Formula  Space group  System  Theory  Result
CuIn  P6/mmm, hexagonal  -  GGA-PBEsol  volume 18.1 Å³/atom
Ga5As2Sb3  I-4m2  (100) surface, 6.3 Å film  HSE  mean distance to the nearest neighbour 2.555 Å; distance between the film's outermost nuclei 4.858 Å; shortest distance between two atoms 2.453 Å
CaNi4O8  R-3m  Sb substituting for Ni (site 2 of 2), 1 in 8  WC  density of states within about 0.4 eV of the Fermi level 0.469 states/eV per atom; spin polarisation near the Fermi level 36.09 %; net spin moment of the cell 4.852 μB; largest spin moment on one atom 1.475 μB
Cu2Sb2Se5  C2/m, monoclinic  two-dimensional crystal, 1 layer  DFT-LDA  work function 5.59 eV
Al4Ni  I4/mmm, tetragonal  (110)-oriented surface, 5.9 Å film  MACE-MPA-0 (machine-learned potential)  surface energy 1.14 J/m2
Cu2Ga3Zr2  P2_1/m, monoclinic  neutral V_{Ga} (3-fold site), 28-atom cell  HISS  density of states within about 0.4 eV of the Fermi level 0.334 states/eV per atom
Al4CuNbRu4  Amm2, orthorhombic  (010)-oriented surface, 6.3 Å film  GGA-PBEsol  density of states within about 0.2 eV of the Fermi level 0.556 states/eV per atom
O12Ta4TiV  Cm, monoclinic  -  r²SCAN  density of states within about 0.4 eV of the Fermi level 0.275 states/eV per atom; spin polarisation near the Fermi level 33.91 %; largest spin moment on one atom 2.395 μB; energy of mixing from Ta2TiO6 and Ta2VO6 in the Cm structure -1.445 meV/atom